DFT results

TASK run on interstitial O near the interface of amorphous Al2O3 on amorphous InGa3Zn2O8, 6.9 Å into the amorphous InGa3Zn2O8 from interface 2, bonded to 2 O at charge +2, bonded to 1 Ga + 2 In at charge -2 (remark: one site in one model; the same calculation in HSE06 missed its lab check) finished: Fermi level above the amorphous InGa3Zn2O8 VBM at which charge states +2 and +1 have equal formation energy = 0.15 eV, Fermi level above the amorphous InGa3Zn2O8 VBM at which charge states +1 and 0 have equal formation energy = 0.88 eV
TASK run on substitutional N on an O site near the amorphous HfO2/amorphous InGa3Zn2O8 interface, 5.5 Å into the amorphous HfO2 from interface 1, at a site bonded to 4 Hf (remark: one site in one model; a metastable level in HSE06; the same calculation in HSE06 missed its lab check) finished: Fermi level above the amorphous InGa3Zn2O8 VBM at which charge states 0 and -1 have equal formation energy = 1.70 eV